At the optB88-vdW//rev-vdW-DF2 level, the reaction Ir(CH2CHCHCH2)(Cp)* + O* → Ir(CH2CHCCH2)(Cp)* + OH* on Ir(211) (remark: the same calculation in rev-vdW-DF2 missed its lab check; the barrier may be far too high, as the path may not begin at the reactant's lowest pose) shows an activation barrier from the separately adsorbed reactants of 1.78 eV.
At the r2SCAN+rVV10//rev-vdW-DF2 level, the reaction Cu(C2H5)* + H* → Cu* + C2H6* on Al/Cu-terminated η2-CuAl(001) (axes b < c < a) (remark: the same calculation in rev-vdW-DF2 missed its lab check; a lower minimum lies just before the saddle) shows an activation barrier from the separately adsorbed reactants of 1.06 eV.
At the optB88-vdW//rev-vdW-DF2 level, the reaction Rh(acac)(CO)2* + O* → Rh(CO)2* + CH3C(O)2CHC(CH3)O* on Rh(211) precovered with 7.9 O per nm² (1.78 nm² cell, acac: acetylacetonate) (remark: the same calculation in rev-vdW-DF2 missed its lab check on clean surfaces' barriers; the surface itself rearranges; the layer rearranges into a higher form than its reference, and a lower one may exist; the barrier may be too low, as DFT didn't follow the whole path; DFT didn't follow the whole path) shows an activation barrier from the separately adsorbed reactants of 1.51 eV.
At the rev-vdW-DF2 level, the surface step CH3OH* + F* → CH3O* + HF* on the (111) face of platinum (remark: this method missed its lab check; a lower minimum lies just before the saddle; the top lies below the separated reactants or products) shows an activation barrier from the separately adsorbed reactants of 0.00 eV.